{"compound": "amorphous In-Ga-Zn oxide (In:Ga:Zn = 1:2:1)", "system": "H atom (neighbours Ga at 1.69 Å (which has 4 O), In at 2.23 Å (4 O); nearest O at 2.56 and 2.69 Å) at an O vacancy holding one H (charge 0; as H on metal; the missing O was bonded to 2 In, 1 Ga and 1 Zn; nearest metals In at 1.7 Å, Zn at 1.9 Å, Ga at 2.5 Å, In at 2.7 Å and Zn at 3.9 Å)", "method": "HSE06 on r2SCAN geometries", "remark": "not checked against measurements; a learned potential made the glass; this form is never the stable one in HSE06", "¹H isotropic hyperfine coupling constant [MHz]": 134, "principal hyperfine parameter A_ii of ¹H (smallest in magnitude) [MHz]": 126, "¹H hyperfine coupling tensor principal component (intermediate in magnitude) [MHz]": 128, "principal value of A(¹H) with the largest magnitude [MHz]": 148}
{"compound": "amorphous Ga-Zn oxide (Ga:Zn = 1:5)", "system": "Zn atom (neighbours O at 1.92, 1.96, 1.97 and 2.06 Å; nearest metal Zn at 2.77 Å; 4.67 Å from the defect) at an O vacancy (charge +1; the missing O was bonded to 4 Zn; nearest metals Zn at 1.8 Å, Zn at 2.0 Å, Zn at 2.2 Å, Zn at 2.7 Å and Zn at 3.6 Å)", "method": "HSE06 on r2SCAN geometries", "remark": "not checked against measurements; a learned potential made the glass; the isotropic part lacks core polarization; this form is never the stable one in HSE06", "isotropic part of the ⁶⁷Zn hyperfine interaction [MHz]": 7.5, "smallest-magnitude principal value of the ⁶⁷Zn hyperfine tensor [MHz]": 7.1, "principal ⁶⁷Zn HFCC (middle in magnitude) [MHz]": 7.2, "largest-magnitude ⁶⁷Zn A-tensor principal component [MHz]": 8.3}
{"compound": "a-InGaZnO4 (cooling rate 3 K/ps)", "system": "Ga atom (bonded to 4 O; 3.55 Å from the defect) (the higher in coupling of 2 such) at interstitial H (charge +1; as a hydroxyl; nearest metals Zn at 2.4 Å, In at 2.7 Å, Zn at 2.9 Å, Ga at 3.0 Å and Zn at 3.0 Å)", "method": "HSE06 on r2SCAN geometries", "remark": "such values missed their lab check; a learned potential made the glass; includes a lasting rearrangement of the glass", "⁷¹Ga quadrupolar coupling constant C_Q [MHz]": 23.6}
{"compound": "bare Al(111)", "system": "In atom (in C2H6In; bonded to 2 C, and to 2 Al of the surface) of reacted InMe3 (split into C2H6In (on Al) and CH3 (on Al)), coverage 0.91 per nm²", "method": "r2SCAN+rVV10", "remark": "other products may be lower", "bonded In–C distance [angstrom]": 2.19, "d_min(In_ads–Al_surf) [angstrom]": 2.87, "max. In-Al bond length (adsorbate-substrate) [angstrom]": 2.98, "height above the topmost non-hydrogen atom of the adsorbate-free surface [angstrom]": 2.5}
{"compound": "amorphous ZrO2 on amorphous Al2O3", "system": "O atom (bonded to 3 Zr at 2.09 to 2.20 Å; 3.2 Å from the defect's centre; 2.5 Å into the amorphous ZrO2 from the interface) at an O vacancy (charge +2; 0.3 Å into the amorphous Al2O3 from the interface) in a stack", "method": "PBEsol ΔSCF on HSE06 geometries", "remark": "atoms' shifts narrowly missed their lab check; one small model of the interface; includes a wider rearrangement of the stack; atoms move off their sites; the defect has rebonded away from its first site", "contribution of final-state screening to the oxygen 1s XPS shift compared with the same atom without the defect [eV]": -0.04}
{"compound": "amorphous oxide with a metal composition of In:Ga:Zn = 5:1:6", "system": "O atom (of a hydroxyl; neighbours Zn at 2.03 Å (which has 4 O), In at 2.25 Å (6 O), In at 2.33 Å (6 O); H at 0.971 Å; 0.97 Å from the defect) at interstitial H (charge +1; as a hydroxyl; nearest metals Zn at 2.4 Å, Zn at 2.6 Å, In at 2.7 Å, In at 2.9 Å and Zn at 3.0 Å), spectrum broadened by 1 eV, photon energies calibrated using the experimental ZnO peak", "method": "r2SCAN with a full core hole", "remark": "such values missed their lab check; a learned potential made the glass", "oxygen K-edge XAS onset (0.25 Mb cross-section threshold) [eV]": 533.39, "centroid energy of the O K-edge absorption spectrum between 528 and 548 eV [eV]": 539.12, "oxygen K-edge absorption peak energy (1st of 2 peaks) [eV]": 535.7, "energy position of oxygen K-edge XANES peak 2 of 2 [eV]": 539.2}
{"compound": "a-GaZnO (Ga:Zn = 1:1)", "system": "Ga atom (with a share of the trapped electrons; neighbours O at 1.87, 1.90 and 1.94 Å; nearest metal Ga at 2.38 Å; 2.24 Å from the defect) at interstitial H (charge -1; as a hydroxyl; nearest metals Ga at 2.2 Å, Ga at 2.4 Å, Zn at 2.4 Å, Zn at 2.6 Å and Zn at 2.7 Å)", "method": "r2SCAN meta-GGA", "remark": "such values missed their lab check; a learned potential made the glass; metals trap two of the electrons, and in HSE06 such forms are almost never as stable as charge +1; includes a lasting rearrangement of the glass", "⁷¹Ga quadrupolar coupling constant C_Q [MHz]": -19.4, "EFG asymmetry parameter η": 0.48}
{"compound": "bare Rh(111)", "system": "C atom (in C2H5; bonded to 2 H and C, and to 2 Rh of the surface; one of 2 alike) of reacted GaEt3 (split into C2H5Ga (on Rh) and 2 × C2H5 (on Rh)), coverage 1.01 per nm²", "method": "PBEsol ΔSCF on r2SCAN+rVV10 geometries", "remark": "its lab check passed, but had no case like this; other products may be lower", "C 1s binding energy (referenced to the Fermi level, calibrated to one measured line) [eV]": 284.01}
{"compound": "gas-phase reaction Sr(acnac)2 → Sr(acnac) + acnac", "system": "acnac: 4-methylamino-3-penten-2-onato", "method": "r2SCAN-D4//PBE0-D3(BJ)", "remark": "not checked against measurements", "BDE at 298 K [kJ/mol]": 421.8}
{"compound": "self-supporting (110)-cut sheet of tetragonal anatase (I41/amd) TiO2 made up of 4 layers of cations", "system": "zero adsorbate coverage", "method": "HSE06 on r2SCAN+rVV10 geometries", "remark": "not checked against measurements; the k-mesh can miss a band edge", "ionisation energy (mean of both faces) [eV]": 8.23, "depth of the conduction band minimum below the vacuum level, averaged over both faces [eV]": 3.76, "calculated E_g (counting any surface states) [eV]": 4.5}
{"compound": "the reaction SiN* → N* + Si* on Si-terminated Mo3Si(110)", "method": "rev-vdW-DF2", "remark": "not checked against measurements", "ΔE_rxn (species adsorbed separately) [eV]": 0.40}
{"compound": "the gas-phase oxidative addition Ru(CO)3 + CH3CH2I → Ru(C2H5)I(CO)3", "method": "PW6B95-D3(BJ)//ωB97X-D3(BJ)", "remark": "the same calculation in ωB97M-V missed its lab check on transition metals' reaction enthalpies", "reaction enthalpy ΔH_r (298 K) [kJ/mol]": -210.2}
{"compound": "gas-phase reaction MgCl(NEtMe) → MgCl + NEtMe", "method": "a collision-limit estimate on PBE0-D3(BJ)", "remark": "not checked against measurements", "upper limit of log10 k∞ (k∞ in s⁻¹) at 200 °C": -11.1, "upper limit of log10 k∞ (k∞ in s⁻¹) at 300 °C": -6.0, "upper limit of log10 k∞ (k∞ in s⁻¹) at 400 °C": -2.4}
{"compound": "polar orthorhombic (Pca21) HfO2 with Zr on 25% of the cation sites, with the dopants filling adjacent cation planes in turn, normal to the polar phase's b axis", "system": "stress-free, Hf24Zr8O64 cell, uniform polarization reversal with oxygen crossing the cation planes, through Pbcm", "method": "DFT-LDA", "remark": "the same calculation in r2SCAN+rVV10 missed its lab check; real films switch at far lower fields", "intrinsic coercive field from max. dE/dP along the path, forward switching [MV/cm]": 17.2, "intrinsic coercive field for backward switching, from the steepest slope of the energy path [MV/cm]": 17.1}
{"compound": "a-InZnO (In:Zn = 1:3)", "system": "Zn atom (bonded to 4 O; 3.19 Å from the defect) at an O vacancy holding two H (charge +2; as one H on metal and a hydroxyl; the missing O was bonded to 1 In and 3 Zn; nearest metals Zn at 1.9 Å, Zn at 1.9 Å, In at 2.4 Å, Zn at 2.5 Å and Zn at 3.0 Å)", "method": "r2SCAN meta-GGA", "remark": "not checked against measurements; a learned potential made the glass; without the cell's charged background, about 0.2 eV higher per unit of positive charge; with the core hole its sign may differ", "initial-state Zn 1s core-level binding energy shift relative to the Zn average in the defect-free film [eV]": 0.26, "Zn 1s binding energy shift without final-state effects, relative to the same atom in the absence of the defect [eV]": 0.37}
{"compound": "gaseous NSi2H6", "system": "name: disilylaminyl radical", "method": "ωB97M-V//ωB97X-D3(BJ)", "N-centred 2p character of the orbital holding the additional electron in the structurally relaxed anion [%]": 74, "H-centred 1s character of the orbital holding the additional electron in the structurally relaxed anion [%]": 23, "r_rms (added-electron orbital, anion at its optimized geometry) [angstrom]": 1.6}
{"compound": "4H-silicon carbide", "system": "nitrogen incorporated on the carbon sublattice complexed with a carbon-site vacancy, charge-state-specific ground-state geometry", "method": "HSE06 hybrid DFT", "remark": "not checked against measurements", "relaxation volume ΔV_rel of the 0 charge state [Å³]": -2.8, "slope of the defect formation energy versus biaxial strain in the (001) plane (tensile positive) for charge state 0 [meV/%]": 294, "minimum ∂E_form/∂ε over orientations, uniaxial tension along [100] with lateral relaxation, charge state 0 [meV/%]": -3, "strain derivative of the defect formation energy for uniaxial stress along [100] (tensile strain positive), charge state 0, maximum over defect orientations [meV/%]": 176}
{"compound": "holmium-doped Hf0.5Zr0.5O2 in the polar Pca2_1 phase, Ho on 6.25% of cation sites with compensating V_O on 1.56% of O sites", "system": "cell and ions relaxed to zero stress, single Hf15Zr15Ho2O63 SQS cell", "method": "GGA-PBEsol", "remark": "not checked against measurements", "polycrystalline bulk modulus in the Hill approximation [GPa]": 208, "Hill average of the shear modulus, μ_H [GPa]": 99}
{"compound": "H_i defect in amorphous In-Ga oxide, cation ratio In:Ga = 1:5", "system": "sample #1, 180 atoms", "method": "r2SCAN + transition-state theory", "remark": "a learned potential made the glass; not checked against measurements", "ratio of proton to deuteron diffusivity at 100 °C": 1.7, "ratio of proton to deuteron diffusivity at 200 °C": 1.6, "ratio of proton to deuteron diffusivity at 300 °C": 1.5, "ratio of proton to deuteron diffusivity at 400 °C": 1.4}
{"compound": "stack of α-In2Se3 (fourfold side down), α-In2Se3 (fourfold side up) and α-In2Se3 (fourfold side down) (bottom to top) in AbBcA BcAaB AbBcA stacking", "system": "sites labeled bottom to top, uppercase for anions and lowercase for cations", "method": "rev-vdW-DF2", "remark": "not checked against measurements", "difference in mean electrostatic potential at the atomic sites (layer 2 minus layer 1, counted from the bottom) [mV]": 4.1, "difference in mean electrostatic potential at the atomic sites (layer 3 minus layer 2, counted from the bottom) [mV]": -22.9}
{"compound": "monoclinic gallium oxide", "system": "carbon incorporated on the oxygen sublattice complexed with silicon incorporated on the gallium sublattice, charge-state-specific ground-state geometry", "method": "r2SCAN meta-GGA", "remark": "the pair may not be bound; not checked against measurements", "donor level (+1/0) above E_v [eV]": 1.94, "d(E_T − E_V)/dp, +1/0 level [meV/GPa]": -2, "pressure coefficient of the depth of the (+1/0) charge transition level below the conduction band edge [meV/GPa]": 47}
{"compound": "ligand substitution reaction [Co(H2O)6]³⁺ + C6H5N3 → [Co(C6H5N3)(H2O)5]³⁺ + H2O in water", "system": "ligand, in any protonation state: benzotriazole", "method": "PBE0-D3(BJ)/SMD//B3LYP-D4 with 12 explicit outer waters", "remark": "the same calculation in ωB97M-V/SMD missed its lab check; the method's mean absolute error on like measurements is 2.2 log units", "log10 of the stability constant at 25 °C": 3.5}
{"compound": "reaction MoHCp(CO)3* → MoCp(CO)3* + H* on Mo(110)", "method": "r2SCAN+rVV10//rev-vdW-DF2", "remark": "the same calculation in rev-vdW-DF2 missed its lab check; it probably has a faster way to split", "activation energy (E_a) relative to the adsorbed reactant state [eV]": 0.01, "transition-state level on the energy profile, with the gas-phase reactant as zero [eV]": -5.97}
{"compound": "freestanding (100)-oriented Hf0.5Zr0.5O2 thin film 6 cation layers thick, cut from the ferroelectric orthorhombic Pca2_1 phase", "system": "polar c axis, alternating Hf and Zr planes, under +1.5% biaxial strain, clean surfaces", "method": "r2SCAN+rVV10", "remark": "not checked against measurements; it may have no barrier to the lower form; only metastable", "fraction of the bulk polar displacement present at the slab centre, along the bulk polar direction [%]": 81, "magnitude of the lateral cation–anion polar displacement at the film's mid-thickness [angstrom]": 0.225, "polar displacement of cations relative to anions at the film center, toward the positive surface [angstrom]": 0.006}